Calculated properties

An Y atom occupying a Si lattice site (YSi) in beta-silicon nitride (charge -1, no free-carrier scattering, 1e20 defects/cm³, averaged over directions) was studied in HSE06 (partly with r²SCAN force constants) + T-matrix and Boltzmann transport (remark: the same calculation in r2SCAN missed its lab check on dopants that give free carriers; the defect's scattering is probably a little low; this method makes the pure crystal's conductivity far too high), where its Δ(1/κ) at room temperature equals 13 m K/kW.